Computed values

We ran DFT (PBEsol) on Ni3Pt4W2 (space group C2/m, No. 12) and found that its θD from elastic constants is 366.5 K. We ran hybrid DFT (HSE06) on a neutral Pt vacancy (site 3 of 4) in Pt4SSe6Te (space group Cm) (24-atom cell, from the pure elements) (remark: doubtful: it includes the strain energy of another functional's geometry) and found that its defect formation enthalpy ΔHf is 4.25 eV. We ran DFT (PBEsol) on the (001) surface of EuIrSn2 (space group Cmcm) (11.2 Å film) and found that its average distance from each atom to its closest neighbor is 2.774 angstrom, its geometric slab thickness excluding atomic radii is 10.32 angstrom and its min. internuclear distance is 2.672 angstrom. We ran PBEsol+D3(BJ) on phosphorus at the selenium position (P(Se)) (6-fold site) in Al2Ca2Se5 (space group P-3m1, No. 164) (1 in 20) (remark: doubtful: the moment doesn't fit the electron count, so bands are partly filled on this k-mesh) and found that its computed largest Eg near the Fermi energy is 0.368 eV and its computed energy gap between occupied and unoccupied states is 0.000 eV. We ran hybrid DFT (HSE06) on K4Se4Th (space group P-1, No. 2) and found that its computed band-gap energy is 2.71 eV. When the (1 0 1) facet of BaMg (space group P4/mmm, No. 123) (12.1 Å film) is calculated with rev-vdW-DF2, the electronic density of states near the Fermi level (within about 0.2 eV) is 1.054 states/eV per atom. When a neutral C vacancy (site 1 of 3) in Zr7C3N4 (space group Cm) (42-atom cell) is calculated with DFT (r2SCAN), the mean radial displacement of the defect's first coordination shell (positive outward) is 0.105 angstrom and the largest atomic shift in the host crystal is 0.118 angstrom. When AlCuIrRu (space group P4mm, No. 99) is calculated with MACE-MPA-0 (machine-learned potential), the G_Hill is 94.10 GPa, the aggregate Young's modulus Y (VRH) is 245.1 GPa, the elastic modulus C11 is 365.2 GPa, the elastic modulus C12 is 115.8 GPa, the elastic modulus C13 is 178.9 GPa and the elastic modulus C33 is 217.7 GPa. When the (10-10) surface of Ta2RuAl3 (space group P63/mmc) (8.8 Å film) is calculated with hybrid DFT (HSE06), the work function φ is 4.11 eV. We ran PET-MAD-S 1.6+D3(BJ) (machine-learned potential) on cadmium at the copper position (Cd(Cu)) (site 1 of 2) in enargite-type Cu3PSe4 (1 in 12) and found that its substitution energy E_sub is -0.36 eV. We ran DFT (r2SCAN) on the (100) surface of CaCoNiSi2 (space group I-4m2) (5.8 Å film) and found that its surface energy per unit area is 1.65 J/m². We ran r2SCAN+D3(BJ) on the (11-20) facet of AsGaInN (space group R3m, No. 160) (9.3 Å film) and found that its E_vac − E_CBM is 4.56 eV. We ran DFT (r2SCAN) on BrCl2CsPb (space group P4/mbm, No. 127) and found that its atomic volume is 36.9 Å³ per atom. When Er substituting for In in InN (space group F-43m) (1 in 16) is calculated with PET-OMat-S (machine-learned potential), the substitution energy E_sub is -3.16 eV. We ran evGW0@r2SCAN on Se2Te (space group C2/m, No. 12) and found that its computed band-gap energy is 0.62 eV. We ran DFT (PBEsol) on Pt substituting for Rh (site 4 of 5) in VFeRh14 (space group P4/mmm) (1 in 28) and found that its electronic density of states near the Fermi level (within about 0.4 eV) is 1.197 states/eV per atom, its DOS spin polarization near EF is 3.13 %, its total spin moment ms of the cell is 6.327 μ_B and its highest spin magnetic moment among all atomic sites is 2.883 μ_B. When Hf substituting for Sr in SrZn4Ge3 (space group P4/mmm) (25% Hf) is calculated with optB88-vdW, the electronic density of states near the Fermi level (within about 0.4 eV) is 0.264 states/eV per atom. When neutral antisite platinum on the gold sublattice (Pt(Au)) in AuPt6Rh (space group P4/mmm, No. 123) (32-atom cell, from the pure elements) is calculated with DFT (r2SCAN), the defect formation enthalpy ΔHf is -0.22 eV. We ran PBEsol+DMFT on CoNi5 (space group P2/m, No. 10) and found that its max. long-lived d moment (PM state) is 1.175 μ_B, its max. instantaneous d moment is 1.721 μ_B and its effective mass enhancement is 2.405. When the (11-20) facet of BeHgS2 (space group R3m, No. 160) (5.6 Å film) is calculated with DFT (r2SCAN), the valence band maximum below the vacuum level is 6.15 eV. We ran DFT (r2SCAN) on mercury at the copper position (Hg(Cu)) in CCuNS (space group P6_3mc, No. 186) (1 in 8) and found that its lattice parameter along the a axis is 3.905 angstrom, its lattice parameter c is 11.02 angstrom, its mean distance between the dopant and the closest atom is 2.429 angstrom and its lattice volume change on a per-atom basis is 7.252 %. We ran DFT (PBEsol) on Ba2InPt4Sn (space group P-3m1, No. 164) and found that its E_form is -0.66 eV/atom. When the (110) surface of CsCl-type LaTl (space group Pm-3m) (5.5 Å film) is calculated with DFT (PBEsol), the work function φ is 3.02 eV. We ran GAM on Ca5Cu2In (space group Fmmm) and found that its electronic density of states near the Fermi level (within about 0.4 eV) is 0.721 states/eV per atom.